r2SCAN+rVV10//rev-vdW-DF2 run on Al(CH3CH(CH2)CH3)3 adsorbed on Al-terminated θ-CuAl2(001) precovered with 1.6 hfac per nm², 1.83 nm² cell, hfac: hexafluoroacetylacetonate (remark: the same calculation in rev-vdW-DF2 missed its lab check on clean surfaces; the surface itself rearranges; it may split as it lands) finished: binding energy to the surface (negative if bound) = -0.97 eV
harmonic transition-state theory on RPBE//rev-vdW-DF2 run on Si3H8* → SiH3SiH2* + SiH3* step on Si-terminated tetragonal-phase WSi2(112) at a CO pre-coverage of 9.6 nm⁻², A = 1.24 nm² (remark: the layer has a lower arrangement that the search missed; the surface itself rearranges; counts from the reactant's rearranged layer; the search may have missed a lower arrangement of the layer; may include a further rebuilding of the surface; the layer is metastable; a lower path may have been missed; no saddle, and the path may rise further) finished: base-10 logarithm of the reaction probability per incident gas molecule at 300 °C, if not blocked by the layer = -32.3
DLPNO-CCSD(T)/CBS//B3LYP-D4 plus ωB97M-V/SMD solvation run on HF2⁻ attack on Si(SiH3)3–Br (molecular model of silicon after a halogen etch) in water with rupture of the Si–Br bond, no extra explicit H2O, [etchant] = 1 M, associative mechanism (remark: this method missed its lab check; with so few waters the separated reactants lie too high, so the etchant seems too reactive) finished: free energy of the adduct intermediate relative to the isolated reactants at 25 °C = -28.9 kJ mol⁻¹, Gibbs free energy change from the separated reactants to the product complex at 25 °C = -39.8 kJ mol⁻¹
LDA run on Y- and P-codoped o-Hf0.5Zr0.5O2 (Pca2₁), Y at 3.12% and P at 3.12% of the cation sublattice, σ = 0, Hf15Zr15YPO64 SQS (one configuration), homogeneous P reversal through Pbcm, O anions traversing the metal planes (remark: not checked against measurements) finished: activation barrier for ferroelectric switching = 153.2 meV per formula unit, energy offset of the reversed-polarization state from the starting state, without dopant migration = 4.9 meV per formula unit, c-axis spontaneous polarization, half the polarization change on switching = 73.5 μC cm⁻²